When the (10-10) surface plane of nickel hafnium antimonide Ni2HfSb (P6_3/mmc) (without spin polarization) is calculated with r2SCAN+rVV10, the work function Φ is 4.9 eV.

We ran GGA-PBEsol on the (110) surface plane of antiperovskite Ca3TlN and found that its work function Φ is 2.5 eV.

When the (101) surface plane of niobium boride Nb2B (I4/mcm) is calculated with r²SCAN, the work function Φ is 3.4 eV.

We ran r²SCAN on the (221) surface of DyAl (Pm-3m) and found that its work function Φ is 3.4 eV.

We ran r²SCAN on the (112) surface plane of tantalum vanadium silicide Ta4VSi3 (I4/mcm) and found that its work function Φ is 4.0 eV.

We ran r²SCAN on the (100) surface plane of orthorhombic CaNbO3 and found that its work function Φ is 2.9 eV.

We ran r2SCAN+rVV10 on the (11-23) surface plane of gallium tin telluride GaSn6Te8 (R-3) and found that its work function Φ is 4.8 eV.

When the (2-1-13) surface plane of silver tin telluride Ag3SnTe3 (R-3) is calculated with r2SCAN+rVV10, the work function Φ is 5.1 eV.

When the (112) surface of ScMnPt6 (P4/mmm) is calculated with r²SCAN, the work function Φ is 4.9 eV.

We ran r²SCAN on the (31-2) surface of Zr4ON4 (C2/m) and found that its work function Φ is 2.2 eV.

When the (30-31) surface plane of CeCo3Cu2 intermetallic (P6/mmm) is calculated with RPBE, the work function Φ is 3.5 eV.

When the (10-11) surface of Ca2Fe2Ni15 (R-3m) is calculated with r²SCAN, the work function Φ is 3.8 eV.